Within BLYP, an Y(Zn)⁰ center in YIrZn4 (space group #216) (24-atom cell, from the pure elements) (remark: doubtful: it includes the strain energy of another functional's geometry) is found to have a ΔE_f of 3.73 eV. A Hf(Nb)⁰ center in Hf2NbAg (space group #123) (32-atom cell, from the pure elements) was studied in hybrid DFT (HSE06) (remark: doubtful: it includes the strain energy of another functional's geometry), where its ΔE_f equals 0.38 eV. A V(O)⁰ center in NbOCl2Br (space group #5) (30-atom cell, from the pure elements) was studied in vdW-DF-cx (remark: doubtful: it includes the strain energy of another functional's geometry), where its ΔE_f equals 5.00 eV. Within DFT (PBEsol), a V(P)⁰ center (next to 4 Ga) in Ga3AlP3As (space group #6) (32-atom cell, from the pure elements) is found to have a ΔE_f of 3.18 eV. A V(F)⁰ center (site 3 of 6) in BaBi2F12 (space group #2) (30-atom cell, from the pure elements) was studied in rVV10, where its ΔE_f equals 1.90 eV. Within vdW-DF3-opt2, a H(i)⁰ center in BeHg3S4 (space group #8) (32-atom cell, from the pure elements) (remark: doubtful: it includes the strain energy of another functional's geometry) is found to have a ΔE_f of 0.74 eV. A V(Al)⁰ center (next to 9 Al and 3 Cu) in Cu2Al5 (space group #166) (49-atom cell, Al-rich) was studied in r2SCAN+rVV10, where its ΔE_f equals 1.00 eV. A N(i)⁰ center in Ga8N3P3Sb2 (space group #6) (32-atom cell, from the pure elements) was studied in hybrid DFT (HSE06) (remark: doubtful: it includes the strain energy of another functional's geometry), where its ΔE_f equals 1.55 eV.